DFT results

| Crystal | Space group | Case | Theory | Remark | Net spin on the atom (in its Voronoi cell) [electrons] |
|---|---|---|---|---|---|
| HfO2 | Pca21 | La on Hf's site next to Y on Hf's site, charge -1, spin 1/2, about C1 symmetry, nucleus: Hf with 7 O at 2.04 to 2.23 Å, 3.02 Å from the atom with the most spin | PBEsol on HSE06 geometries | this charge is never the stable one; the electron may be partly the host's own | -0.004 |
| 4H-carborundum | P63mc | complex of vanadium substituting for silicon and a vacancy on the silicon sublattice, 4H polytype, charge -1, spin 1, on the hexagonal site of Si and the quasi-cubic site of Si, about Cs symmetry, nucleus: V with 4 C at 1.77 to 2.01 Å, part of the defect, 3.1 Å from the atom with the most spin | r2SCAN on HSE06 geometries | - | -0.059 |